Simulation summary

r²SCAN+rVV10 run on tetragonal EuHI (P4/nmm, No. 129) finished: calculated band gap E_g = 0.8 eV
r²SCAN+U run on tetragonal Ba2ScMoO6 (P4_2/mnm, No. 136) finished: G = 92.9 GPa, Young's modulus (Y) = 233 GPa, Poisson ratio = 0.25, mass per unit volume = 6.17 g cm⁻³, bulk modulus = 158 GPa, universal elastic anisotropy (A_U) = 0.03
r²SCAN+rVV10 run on La3N2 (R-3m) finished: electric field gradient (EFG) V_zz at nitrogen nuclei = 0.43 ×10²¹ V/m², N-site field-gradient asymmetry parameter = 0.00, magnitude of e²qQ/h at the N site = 0.210 MHz, frequency of the uppermost N NQR line = 0.158 MHz
HSE run on orthorhombic CuZnPdO4 (Imma, No. 74) finished: calculated direct gap E_g^dir = 2.15 eV